Calculated properties

Compound  Symmetry  Case  Theory  Remark  Surface energy per unit area [J/m2]
orthorhombic SrHN(001)  Cmcm  13.6 Å film  SevenNet-0 (machine-learned potential)  -  0.2
Pd5Ni2  I4/mmm  (100) surface, 4.0 Å film  MEAM (force field)  -  1.7
trigonal gold bismuth antimonide (Au$_{3}$Bi$_{5}$Sb)  P31m  (10$\bar{1}$0) surface, 5.9 Å film  PBEsol  -  0.5
tetragonal La-Cu-Zn compound La$_{3}$Cu$_{2}$Zn(110)  P4/mmm  5.1 Å film  HSE06  doubtful: it includes the strain energy of another functional's geometry  0.8
MgPtAgGa  F-43m  (110) surface, 6.7 Å film  MS-PBEl  doubtful: it includes the strain energy of another functional's geometry  0.9
cubic Ba$_{2}$MgSeO$_{6}$(110)  Fm$\bar{3}$m  5.6 Å film  SevenNet-l3i5 (machine-learned potential)  -  1.0
rhombohedral indium tin bromide (InSnBr$_{3}$)  R3c  (11$\bar{2}$0) surface, 4.0 Å film  HSE06  doubtful: it includes the strain energy of another functional's geometry  0.1
monoclinic Y$_{6}$Bi$_{3}$TeSe$_{2}$(010)  C2/m  6.4 Å film  PBEsol  -  1.0
CoPdNi2  I-4m2  (100) surface, 8.9 Å film  HSE06  doubtful: it includes the strain energy of another functional's geometry  1.3
tetragonal Ir-Rh compound Ir$_{5}$Rh$_{4}$(001)  I4/mmm  3.8 Å film  PBEsol  -  3.1
orthorhombic GeSi$_{3}$C$_{3}$Sn(010)  Amm2  6.9 Å film  optPBE-vdW  doubtful: it includes the strain energy of another functional's geometry  1.4
orthorhombic potassium aurate (KAuO$_{2}$)  Cmcm  (100) surface, 6.5 Å film  HSE06  -  0.2
tetragonal yttrium zinc nickel germanide (YZnNiGe$_{2}$)  I$\bar{4}$m2  (100) surface, 4.0 Å film  PBEsol  -  1.4
trigonal ordered In$_{0.25}$Ga$_{0.75}$P$_{0.75}$Sb$_{0.25}$(11$\bar{2}$0)  P3m1  6.0 Å film  mBEEF  doubtful: it includes the strain energy of another functional's geometry  0.6
tetragonal ordered Rb$_{0.5}$Li$_{0.5}$Br(100)  P4/nmm  10.0 Å film  r2SCAN  -  0.2
orthorhombic dibarium silicide (Ba$_{2}$Si)  Pnma  (001) surface, 14.9 Å film  vdW-DF3-opt1  -  0.5
ScV2  I4/mmm  (110) surface, 9.0 Å film  LDA  doubtful: it includes the strain energy of another functional's geometry  2.2
CuInS2  Pnma  (100) surface, 12.8 Å film  r2SCAN  -  0.4
Ag2S  P212121  (001) surface, 7.1 Å film  PBEsol  -  0.3
orthorhombic Lu-Zn compound LuZn$_{2}$(110)  Imma  3.7 Å film  PBEsol  -  1.6
monoclinic SrCoTeO$_{5}$(110)  C2/c  10.4 Å film  HSE06  -  0.8
tetragonal Hf$_{4}$CN$_{3}$(110)  P4/mmm  11.3 Å film  SevenNet-0 (machine-learned potential)  -  1.3
Ti2In5  P4/mbm  (100) surface, 5.0 Å film  r2SCAN  -  1.2
hexagonal cesium yttrium thallium selenide (CsY$_{2}$TlSe$_{4}$)  P$\bar{6}$m2  (11$\bar{2}$0) surface, 6.2 Å film  PBEsol  -  0.6